Calculated properties

Crystal	Case	Method	Remark	Result
amorphous In39Sn39Ge22 oxide	-	r2SCAN+rVV10	a learned potential made the glass	glass-limit thermal conductivity at 300 K from Cahill's formula 0.94 W/m-K; Cahill-Pohl minimum thermal conductivity at high temperature 1.1 W/m-K; longitudinal speed of sound 5.14 km s⁻¹; shear wave speed 2.64 km s⁻¹
a-Hf₀.₅Mg₀.₂₆Al₀.₂₄O₀.₆₄₈N₀.₆₄₈	-	r2SCAN+rVV10	a learned potential made the glass	ε∞ 4.98; static dielectric constant ε0 19.4
a-Ge₂₈Si₂₀Te₃₀Se₂₂	-	r2SCAN+rVV10	a learned potential made the glass; this method failed its lab check; its conductivities tend to be low	vibrational thermal conductivity at 600 K in the Allen–Feldman model 0.156 W/m-K
amorphous Hf82Sc18 oxynitride with 24% N	-	r2SCAN+rVV10	a learned potential made the glass	harmonic specific heat at 500 K 0.333 kJ/(kg K); harmonic specific heat at 600 K 0.344 kJ/(kg K)
amorphous Ni44Au31P25	-	DFT-r2SCAN	a learned potential made the glass; the alloy has partly unmixed; this method failed its lab check	total thermal conductivity at 600 K 9.88 W/m-K
a-C₈₅B₁₅ (3.274 g/cm3)	-	r2SCAN+rVV10	a learned potential made the glass; the glass is under strong stress	harmonic specific heat at 500 K 1.24 kJ/(kg K); harmonic specific heat at 600 K 1.43 kJ/(kg K)
Fe₆₅B₂₂P₁₃ amorphous alloy	-	DFT-r2SCAN	a learned potential made the glass; this method failed its lab check	vibrational thermal conductivity κ_vib (300 K) 0.81 W/m-K
a-Hf₁₈.₁₈Si₁₈.₁₈O₄₅.₄₅N₁₈.₁₈	tin replacing silicon	DFT-HSE06	this method missed its lab check in oxides; a learned potential made the glass; often inside a band	trap level σ over sites (vertical transition -1 → -2, energies from Ev) 0.83 eV
a-Si₀.₇₈Al₀.₂₂O₀.₃₂₉N₁.₀₄₁	-	r2SCAN+rVV10	a learned potential made the glass; this method failed its lab check; its conductivities tend to be low	vibrational thermal conductivity at 600 K in the Allen–Feldman model 1.73 W/m-K
a-C₆₆B₃₄ (2.006 g/cm3)	-	r2SCAN+rVV10	a learned potential made the glass	harmonic specific heat at 500 K 1.44 kJ/(kg K); harmonic specific heat at 600 K 1.60 kJ/(kg K)
amorphous 58.2SiO₂–23.4Al₂O₃–18.4Y₂O₃ (mol%)	-	DFT-r2SCAN	a learned potential made the glass	ΔEf -3.225 eV/atom
amorphous Ta59Al41 oxide	-	r2SCAN+rVV10	a learned potential made the glass	average Born effective charge of Al 3.18 e; average Born effective charge of O -2.15 e; average Born effective charge of Ta 5.39 e